solid Mo(C5H4tBu)2Br2, molecular lattice, space group P21212, primitive-cell Z = 2 / rev-vdW-DF2 / density 1.859 g/cm^3 / shortest lattice parameter 6.963 Å / lattice constant along the cell axis of intermediate length 10.301 Å / length of the longest crystallographic axis 12.409 Å / lowest zone-center optical phonon frequency 14 1/cm